Relaxed structures from a DFT study of the etch step *InF + HF(g) → *InF-F + H (on 1 P), where F is shared with In (HF splitting its H-F bond; once the site has reacted with 1 HF) on bare InP(110)

They can include metastable forms and reference structures, such as a clean host or a free molecule. Learned potentials proposed many of the starting structures, and made any amorphous part.

A slab (FHIn30P30), relaxed in r2SCAN+rVV10 with the first 24 atoms held:
62
Lattice="12.4857 0 0 0 11.7716 0 0 0 22.5" pbc="T T F"
P 2.082 1.655 6
P 6.243 1.657 6.001
P 10.404 1.655 6
P 2.081 7.543 6.002
P 6.243 7.545 6.001
P 10.405 7.543 6.002
In 0 0.414 6.651
In 4.163 0.413 6.651
In 8.323 0.413 6.651
In 0 6.3 6.651
In 4.162 6.301 6.651
In 8.323 6.301 6.651
In 2.083 2.927 8.23
In 6.243 2.928 8.231
In 10.403 2.927 8.23
In 2.08 8.813 8.234
In 6.243 8.815 8.232
In 10.406 8.813 8.234
P 0 4.403 8.308
P 4.162 4.407 8.311
P 8.323 4.407 8.311
P 0 10.293 8.313
P 4.161 10.292 8.313
P 8.325 10.292 8.313
In 0.007 0.003 10.402
In 4.143 0.001 10.406
In 8.334 0.009 10.386
P 2.08 1.51 10.387
P 6.239 1.485 10.363
P 10.41 1.504 10.391
In 0.005 5.874 10.396
In 4.159 5.904 10.393
In 8.324 5.908 10.388
P 2.071 7.39 10.386
P 6.242 7.404 10.402
P 10.418 7.386 10.382
In 6.226 2.992 12.419
P 8.328 10.252 12.44
In 10.417 2.932 12.536
P 0.023 4.384 12.47
P 4.141 4.428 12.49
P 8.334 4.409 12.468
In 2.094 8.811 12.541
In 10.432 8.799 12.534
P 0.009 10.306 12.495
P 4.148 10.314 12.469
In 2.106 2.877 12.57
In 6.199 8.815 12.578
In 8.505 0.319 14.112
In 0.007 6.292 14.115
In 8.316 6.319 14.115
In 0.026 0.424 14.174
In 4.152 6.337 14.157
P 6.214 1.359 14.41
In 3.935 0.051 14.513
P 2.063 1.7 14.827
P 10.43 1.69 14.809
P 10.41 7.535 14.764
P 2.062 7.561 14.785
P 6.251 7.553 14.807
H 6.36 2.233 15.515
F 4.213 10.61 16.049

A slab (FHIn30P30), relaxed in r2SCAN+rVV10 with the first 24 atoms held:
62
Lattice="12.4857 0 0 0 11.7716 0 0 0 22.5" pbc="T T F"
P 2.082 1.655 6
P 6.243 1.657 6.001
P 10.404 1.655 6
P 2.081 7.543 6.002
P 6.243 7.545 6.001
P 10.405 7.543 6.002
In 0 0.414 6.651
In 4.163 0.413 6.651
In 8.323 0.413 6.651
In 0 6.3 6.651
In 4.162 6.301 6.651
In 8.323 6.301 6.651
In 2.083 2.927 8.23
In 6.243 2.928 8.231
In 10.403 2.927 8.23
In 2.08 8.813 8.234
In 6.243 8.815 8.232
In 10.406 8.813 8.234
P 0 4.403 8.308
P 4.162 4.407 8.311
P 8.323 4.407 8.311
P 0 10.293 8.313
P 4.161 10.292 8.313
P 8.325 10.292 8.313
In 0.004 0.013 10.404
In 4.176 0.027 10.388
P 2.084 1.515 10.389
P 6.259 1.511 10.383
P 10.401 1.499 10.383
In 4.181 5.898 10.383
In 8.312 5.881 10.402
In 12.465 5.891 10.381
P 2.075 7.366 10.367
P 6.25 7.401 10.401
P 10.393 7.395 10.399
In 8.323 11.766 10.407
P 0.004 4.364 12.43
P 4.174 4.375 12.443
In 2.126 8.925 12.391
In 10.38 2.902 12.543
P 8.292 4.379 12.475
In 6.219 8.847 12.544
In 10.409 8.838 12.537
P 0.002 10.317 12.51
P 8.322 10.301 12.507
P 4.185 10.359 12.453
In 6.219 2.833 12.599
In 2.105 2.865 12.592
In 4.4 6.199 14.121
In 12.281 6.187 14.103
In 8.319 6.275 14.115
In 8.276 0.428 14.192
In 0.013 0.463 14.185
P 2.099 7.269 14.413
In 4.097 0.152 14.5
P 6.183 1.614 14.825
P 2.079 1.689 14.815
P 10.381 1.666 14.782
P 6.302 7.597 14.823
P 10.37 7.57 14.807
H 2.141 8.179 15.496
F 3.82 10.38 15.753

A slab (FHIn30P30), relaxed in r2SCAN+rVV10 with the first 24 atoms held:
62
Lattice="12.4857 0 0 0 11.7716 0 0 0 25" pbc="T T F"
P 2.082 1.655 6
P 6.243 1.657 6.001
P 10.404 1.655 6
P 2.081 7.543 6.002
P 6.243 7.545 6.001
P 10.405 7.543 6.002
In 0 0.414 6.651
In 4.163 0.413 6.651
In 8.323 0.413 6.651
In 0 6.3 6.651
In 4.162 6.301 6.651
In 8.323 6.301 6.651
In 2.083 2.927 8.23
In 6.243 2.928 8.231
In 10.403 2.927 8.23
In 2.08 8.813 8.234
In 6.243 8.815 8.232
In 10.406 8.813 8.234
P 0 4.403 8.308
P 4.162 4.407 8.311
P 8.323 4.407 8.311
P 0 10.293 8.313
P 4.161 10.292 8.313
P 8.325 10.292 8.313
In 0.007 0.003 10.402
In 4.143 0.002 10.403
In 8.335 0.008 10.386
P 2.079 1.51 10.388
P 6.239 1.485 10.362
P 10.41 1.504 10.392
In 0.005 5.874 10.396
In 4.159 5.905 10.393
In 8.323 5.907 10.388
P 2.071 7.39 10.387
P 6.242 7.405 10.404
P 10.417 7.386 10.383
In 6.224 2.989 12.422
P 8.328 10.253 12.44
In 10.417 2.931 12.537
P 0.023 4.383 12.471
P 4.141 4.429 12.491
P 8.332 4.406 12.469
In 2.095 8.812 12.542
In 10.432 8.799 12.535
P 0.009 10.306 12.495
P 4.148 10.315 12.466
In 2.106 2.877 12.572
In 6.198 8.816 12.581
In 8.506 0.318 14.114
In 0.007 6.292 14.116
In 8.314 6.317 14.114
In 0.026 0.423 14.175
In 4.151 6.338 14.159
P 6.213 1.355 14.413
In 3.931 0.047 14.51
P 2.063 1.698 14.828
P 10.431 1.69 14.81
P 10.409 7.533 14.764
P 2.061 7.561 14.786
P 6.251 7.552 14.807
H 6.354 2.229 15.519
F 4.196 10.584 16.03

A slab (F2H2In30P30), relaxed in r2SCAN+rVV10 with the first 24 atoms held:
64
Lattice="12.4857 0 0 0 11.7716 0 0 0 25" pbc="T T F"
P 2.082 1.655 6
P 6.243 1.657 6.001
P 10.404 1.655 6
P 2.081 7.543 6.002
P 6.243 7.545 6.001
P 10.405 7.543 6.002
In 0 0.414 6.651
In 4.163 0.413 6.651
In 8.323 0.413 6.651
In 0 6.3 6.651
In 4.162 6.301 6.651
In 8.323 6.301 6.651
In 2.083 2.927 8.23
In 6.243 2.928 8.231
In 10.403 2.927 8.23
In 2.08 8.813 8.234
In 6.243 8.815 8.232
In 10.406 8.813 8.234
P 0 4.403 8.308
P 4.162 4.407 8.311
P 8.323 4.407 8.311
P 0 10.293 8.313
P 4.161 10.292 8.313
P 8.325 10.292 8.313
P 6.243 1.483 10.346
In 0 0.002 10.403
In 4.144 0.004 10.402
In 8.342 0.003 10.403
P 2.077 1.507 10.399
P 10.408 1.506 10.399
In 0 5.847 10.416
In 4.134 5.923 10.373
In 8.352 5.924 10.373
P 2.049 7.395 10.387
P 6.243 7.387 10.39
P 10.437 7.395 10.388
In 6.243 3.106 12.306
P 0 4.345 12.503
P 4.107 4.439 12.452
P 8.379 4.439 12.451
In 2.077 8.808 12.546
In 10.409 8.808 12.546
P 0 10.301 12.495
P 4.165 10.276 12.456
P 8.321 10.276 12.457
In 2.095 2.857 12.6
In 10.391 2.857 12.599
In 6.243 8.795 12.559
In -0.001 6.279 14.122
In 4.157 6.322 14.13
In 8.328 6.321 14.129
In 0 0.381 14.215
P 6.243 1.544 14.283
In 4.089 0.161 14.357
In 8.397 0.163 14.356
P 2.067 7.541 14.778
P 6.243 7.532 14.796
P 10.418 7.541 14.778
P 2.096 1.61 14.858
P 10.39 1.611 14.858
H 6.243 2.357 15.442
F 5.094 10.772 15.903
H 6.244 10.756 15.912
F 7.392 10.773 15.904

A slab (F2H2In30P30), relaxed in r2SCAN+rVV10 with the first 24 atoms held:
64
Lattice="12.4857 0 0 0 11.7716 0 0 0 25" pbc="T T F"
P 2.082 1.655 6
P 6.243 1.657 6.001
P 10.404 1.655 6
P 2.081 7.543 6.002
P 6.243 7.545 6.001
P 10.405 7.543 6.002
In 0 0.414 6.651
In 4.163 0.413 6.651
In 8.323 0.413 6.651
In 0 6.3 6.651
In 4.162 6.301 6.651
In 8.323 6.301 6.651
In 2.083 2.927 8.23
In 6.243 2.928 8.231
In 10.403 2.927 8.23
In 2.08 8.813 8.234
In 6.243 8.815 8.232
In 10.406 8.813 8.234
P 0 4.403 8.308
P 4.162 4.407 8.311
P 8.323 4.407 8.311
P 0 10.293 8.313
P 4.161 10.292 8.313
P 8.325 10.292 8.313
In 4.142 -0.001 10.4
In 8.343 0.006 10.388
P 2.075 1.502 10.369
P 6.242 1.474 10.365
P 10.41 1.506 10.399
In 4.169 5.917 10.38
In 8.328 5.883 10.408
In 12.473 5.897 10.379
P 2.072 7.392 10.39
P 6.255 7.407 10.401
P 10.401 7.397 10.39
In 0 11.768 10.411
In 6.226 2.954 12.44
P 4.161 4.419 12.449
P 12.468 4.405 12.443
P 8.337 10.253 12.448
In 2.074 2.942 12.49
P 8.338 4.372 12.497
In 10.456 8.811 12.549
P 0.016 10.341 12.511
P 4.137 10.302 12.471
In 10.429 2.881 12.584
In 2.06 8.806 12.554
In 6.214 8.815 12.575
In 0.003 6.279 14.122
In 4.148 6.304 14.124
In 8.326 6.31 14.117
In 8.549 0.285 14.156
In 3.828 0.194 14.349
In 0.101 0.323 14.373
P 6.21 1.287 14.455
P 2.053 1.874 14.757
P 2.07 7.523 14.782
P 6.239 7.528 14.79
P 10.411 7.533 14.774
P 10.462 1.655 14.863
H 6.296 2.187 15.546
F 3.144 10.648 15.891
F 0.845 10.7 15.924
H 1.94 10.646 15.951

A slab (F2H2In30P30), relaxed in r2SCAN+rVV10 with the first 24 atoms held:
64
Lattice="12.4857 0 0 0 11.7716 0 0 0 25" pbc="T T F"
P 2.082 1.655 6
P 6.243 1.657 6.001
P 10.404 1.655 6
P 2.081 7.543 6.002
P 6.243 7.545 6.001
P 10.405 7.543 6.002
In 0 0.414 6.651
In 4.163 0.413 6.651
In 8.323 0.413 6.651
In 0 6.3 6.651
In 4.162 6.301 6.651
In 8.323 6.301 6.651
In 2.083 2.927 8.23
In 6.243 2.928 8.231
In 10.403 2.927 8.23
In 2.08 8.813 8.234
In 6.243 8.815 8.232
In 10.406 8.813 8.234
P 0 4.403 8.308
P 4.162 4.407 8.311
P 8.323 4.407 8.311
P 0 10.293 8.313
P 4.161 10.292 8.313
P 8.325 10.292 8.313
In 12.466 0.03 10.38
P 2.079 1.511 10.383
P 6.242 1.476 10.357
P 10.387 1.516 10.396
In 4.197 5.925 10.366
In 8.323 5.874 10.415
In 12.466 5.882 10.38
P 2.073 7.357 10.357
P 6.264 7.425 10.425
P 10.398 7.385 10.392
In 4.144 11.769 10.429
In 8.33 11.765 10.399
P 0.025 4.351 12.432
P 4.208 4.398 12.415
In 2.052 8.914 12.385
P 12.456 10.352 12.445
In 6.267 2.89 12.482
P 8.366 4.362 12.501
In 10.416 8.84 12.517
P 8.312 10.282 12.487
P 4.113 10.361 12.541
In 10.45 2.835 12.619
In 2.147 2.875 12.563
In 6.177 8.871 12.592
In 4.388 6.208 14.113
In 12.277 6.176 14.102
In 8.319 6.295 14.112
In 8.458 0.364 14.194
In 0.2 0.284 14.359
P 2.083 7.257 14.405
P 6.124 1.282 14.471
In 3.571 11.661 14.73
P 6.293 7.584 14.848
P 10.374 7.58 14.792
P 10.508 1.575 14.865
P 2.081 1.901 14.852
F 1.565 10.595 15.189
H 6.38 2.246 15.485
H 2.09 8.183 15.474
F 4.431 10.488 16.064

A slab (F2H2In30P30), relaxed in r2SCAN+rVV10 with the first 24 atoms held:
64
Lattice="12.4857 0 0 0 11.7716 0 0 0 25" pbc="T T F"
P 2.082 1.655 6
P 6.243 1.657 6.001
P 10.404 1.655 6
P 2.081 7.543 6.002
P 6.243 7.545 6.001
P 10.405 7.543 6.002
In 0 0.414 6.651
In 4.163 0.413 6.651
In 8.323 0.413 6.651
In 0 6.3 6.651
In 4.162 6.301 6.651
In 8.323 6.301 6.651
In 2.083 2.927 8.23
In 6.243 2.928 8.231
In 10.403 2.927 8.23
In 2.08 8.813 8.234
In 6.243 8.815 8.232
In 10.406 8.813 8.234
P 0 4.403 8.308
P 4.162 4.407 8.311
P 8.323 4.407 8.311
P 0 10.293 8.313
P 4.161 10.292 8.313
P 8.325 10.292 8.313
In 8.348 0.01 10.388
P 2.087 1.47 10.362
P 6.243 1.485 10.356
P 10.413 1.51 10.403
In 0 5.857 10.417
In 8.351 5.911 10.374
In 4.12 5.951 10.354
P 2.044 7.43 10.414
P 6.248 7.376 10.377
P 10.429 7.386 10.377
In 12.478 11.766 10.398
In 4.17 11.749 10.451
In 6.189 3.13 12.292
P 4.067 4.468 12.425
P 8.332 10.27 12.412
In 2.066 2.89 12.48
P 12.445 4.34 12.507
P 8.353 4.425 12.452
In 6.266 8.773 12.547
In 10.408 8.799 12.528
P 0.007 10.277 12.476
In 10.354 2.834 12.621
In 2.123 8.833 12.607
P 4.223 10.299 12.558
In 4.151 6.322 14.135
In 8.317 6.309 14.13
In 12.484 6.289 14.115
In 12.354 0.328 14.201
In 8.258 0.137 14.331
P 6.235 1.707 14.366
P 2.204 1.263 14.464
P 2.061 7.526 14.812
P 6.238 7.517 14.798
P 10.407 7.539 14.763
In 4.646 11.539 14.759
P 10.304 1.557 14.885
F 6.749 10.73 15.292
H 1.981 2.196 15.512
H 6.376 2.522 15.513
F 3.916 10.838 16.431
